Calculated properties

Q: What does r2SCAN give for cubic ZnFe3S4 (P-43m, cubic) (remark: not the ground state; doubtful; without LO-TO splitting)?
A: The highest phonon wavenumber at q = 0 (without LO–TO splitting) is 362 cm^-1.

Task: estimate the HSEsol result for cubic Cs4MoS4 (P-43m, cubic) (on the lattice of Rb4MoS4).
Answer: theoretical bandgap energy 1.3 eV

Task: estimate the r2SCAN result for orthorhombic Ta2RuPt (Cmmm, orthorhombic) (+1.6% uniaxial strain along [001]).
Answer: DOS near E_F (about ±0.2 eV) 0.508 states/eV per atom, E_strain 2.508 meV atom⁻¹ and axial stress under uniaxial loading (tensile positive) 3.269 GPa

Q: What does r2SCAN give for Sr2AlTaO6 (P4/mmm) (started as P4/mmm (form 1))?
A: The E_f is -3.4 eV per atom.

Q: What does r2SCAN give for tetragonal Ba2AgCd4Al3 (P-4m2, tetragonal)?
A: The calculated density is 5.806 g cm⁻³, the mean distance to the closest neighbouring atom is 2.950 angstrom, the lattice parameter a is 4.846 angstrom, the c is 11.12 angstrom and the average distance from the Cd site to the atoms in its nearest-neighbour shell is 2.797 angstrom.

Q: What does PBEsol give for cubic Co3CuN (Pm-3m, cubic)?
A: The mean atomic volume is 10 Å³/atom.

Q: What does PBEsol give for tetragonal MnFe7 (I4/mmm, tetragonal) (+3.6% shear strain between [100] and [001])?
A: The mean distance to the closest neighbouring atom is 2.366 angstrom, the minimum first-shell distance around Fe is 2.363 angstrom and the longest Fe–neighbour distance in the first coordination sphere is 2.464 angstrom.

Task: estimate the PBEsol result for rhombohedral Zn2In3MnS8 (R-3m, rhombohedral).
Answer: DOS near E_F (about ±0.4 eV) 0.190 states/eV per atom, spin polarization near E_F 45.13 % and highest spin magnetic moment among all atomic sites 3.557 Bohr magnetons

Q: What does rev-vdW-DF2 give for TiSnPtS6 (P-31c)?
A: The mean atomic volume is 21 Å³/atom.

Q: What does MS-B86bl give for rhombohedral NaInO2 (sodium indate) (R-3m, rhombohedral) (-1.6% uniaxial strain along [1-100])?
A: The theoretical smallest direct gap is 2.317 eV.
When unstrained NaInO2 (R-3m) is measured, the band gap is 3.9 eV (powder).

Task: estimate the PBEsol result for rhombohedral Y2ScAlO6 (R-3, rhombohedral) (+1.6% uniaxial strain along [0001]).
Answer: theoretical bandgap energy 4.5 eV

Q: What does r2SCAN give for monoclinic Cl (chlorine) (C2/m, monoclinic) (remark: doubtful)?
A: The hole conductivity effective mass (directional harmonic mean) is 1.206 mₑ.

Q: What does PET-OMat-S (machine-learned potential) give for monoclinic ordered W0.25Mo0.75 (P2/m, monoclinic)?
A: The mean atomic volume is 16 Å³/atom.

Q: What does N12 give for tetragonal MgAu2SiS4 (I-42m, tetragonal)?
A: The effective mass of electrons is 0.19 mₑ.

Task: estimate the r2SCAN result for orthorhombic Sc10Bi5Sb3Te2 (Amm2, orthorhombic).
Answer: theoretical bandgap energy 0.0 eV

Q: What does MS-PBEl give for tetragonal Au9InSn2 (P4/mmm, tetragonal)?
A: The mean atomic volume is 18 Å³/atom.